r²SCAN run on Ca3YIn4 (space group P4/mmm, No. 123), (104) slab finished: γ_surf = 0.8 J/m²